Simulation summary

- *CHNH decomposition to *CH + *NH over the Si-terminated (021) facet of ZrSi₂ (lattice constants c < a < b): rev-vdW-DF2 C-N bond length in the transition state (breaking bond) 1.93 Å, TS imaginary mode frequency with a frozen slab (absolute value) 431 cm-1, total net Bader charge of the adsorbed species in the TS geometry -2.03 e, ZPE difference between transition state and initial state -0.11 eV
- one additional C atom incorporated in an amorphous Ta₂N matrix, in one cell, at the highest saddle of the easiest endless path, with nearby atoms Ta 2.00, Ta 2.03, Ta 2.18, Ta 2.42 Å away: DFT-r2SCAN (remark: a learned potential made the glass) Bader effective charge of C -1.59 e, partial atomic volume Ω_C (rough estimate) 3.2 Å3, max. host atom displacement (Ta moves most) 0.77 Å
- a-Zr₂Al₂O₇, reaction Al-O + HF → Al-F + H-O of one molecule with one Al-O bond, scission of one typical 1.85 Å bond, first shell of attacked Al: 6 O, of departing O: 2 Al + 1 Zr, O-centered angles involving this bond 111° and 114°: PBE0-D3(BJ) on r2SCAN+rVV10 geometries (remark: the same calculation in r2SCAN+rVV10 missed its lab check on reaction energies; a learned potential made the glass; other bonds change too; the search is unsure in glasses with a metal; the molecule falls apart with no barrier; the attacked bond doesn't fully break) energy change on reaction, starting from the free gas and the gas-free glass (negative when favoured) -0.35 eV
- cyclo[C(CHCH₃)CHCHCHCH] surface species on rhodium (211): detailed balance with unit sticking on RPBE//rev-vdW-DF2 (remark: the same calculation in rev-vdW-DF2 missed its lab check on binding energies) log10 of the rate constant for desorption in s⁻¹ at 200 °C 0.3, log10 of the rate constant for desorption in s⁻¹ at 300 °C 3.5, log10 of the rate constant for desorption in s⁻¹ at 400 °C 5.8
- gaseous Al(NH2)⁺, doublet, cation of: amidoaluminium: ωB97X-D3(BJ) Al–N separation 1.723 Å
- C (Fd3̄m, #227), substitutional tungsten atom, q = +1, 1 unpaired spin, defect density 1e20 cm⁻³, without phonon-carrier scattering: r2SCAN + T-matrix and Boltzmann transport (remark: this method missed its lab check on dopants that give free carriers; leaves out scattering by the defect's spin or reorientation; rough, as its electronic state depends on the k-points; the force constants are rough) relative lowering of the 300 K lattice thermal conductivity 87 %, increase in thermal resistivity at 300 K 2.8 m K/kW
- the gas-phase dissociative ionization e⁻ + AlMe2(iBu) → AlMe2⁺ + iBu + 2 e⁻: r2SCAN-D4//ωB97X-D3(BJ) (remark: not checked against measurements) thermodynamic threshold energy at 0 K 9.32 eV
- a-SiO₂ with an OH site density of 4.1 sites/nm², reaction O-[C2H6ClSi]* + Hf(NMe2)4 → O-Hf(NMe2)3* + [C2H6ClSi]NMe2 (Hf(NMe2)4 = tetrakis(dimethylamido)hafnium) at a full inhibitor layer of dichlorodimethylsilane (bound by SiMe2Cl2 + H* → SiC2H6Cl* + HCl; 2.8 per nm²), less one molecule per cell,, surface cell area 1.45 nm²: r2SCAN+rVV10 (remark: not checked against measurements; from a constrained structure, not a true saddle; one patch of a glass that a learned potential made; the slab has a lower form; the true top may be higher) energy of the transition state with respect to the separated reactants -0.10 eV, reaction barrier from the adsorbed state 0.71 eV
- LuAuIn (P6̄2m, #189), r2SCAN-relaxed structure: DFT-PBEsol G/A (ballistic) across (0001) 0.500 ×10¹⁵ S/m², G/A (ballistic) across (101̄0) 0.156 ×10¹⁵ S/m², G/A (ballistic) across (112̄0) 0.152 ×10¹⁵ S/m², G/A (ballistic) across (101̄1) 0.459 ×10¹⁵ S/m²
- β-Si₃N₄, interstitial nitrogen, total magnetic moment 1 μB for q = 0 and 0 μB for q = -1, metastable configuration at q = 0: DFT-HSE06 (remark: from an extrapolated curve; such barriers missed their lab check, and real ones can be far lower) classical barrier for hole capture at charge state -1 (configuration-coordinate diagram) 0.03 eV
- the gas-phase dissociative electron attachment e⁻ + GeF(OH) → Ge(OH) + F⁻: PBE0-D3(BJ)//ωB97X-D3(BJ) (remark: not checked against measurements) thermodynamic threshold energy at 0 K 2.31 eV
- baddeleyite-type HfO₂, pair made of hydrogen at an interstitial site and a substitutional carbon impurity at the oxygen site, charge +1, on the O site with 3 Hf at 2.04 to 2.14 Å, atom: C with 1 H at 1.09 Å, 1 O at 1.53 Å and 3 Hf at 2.18 to 2.84 Å, part of the defect: PBEsol ΔSCF on r2SCAN geometries (remark: such values missed their lab check) C 1s core-level shift with respect to the carbon interstitial in the +4 charge state -8.08 eV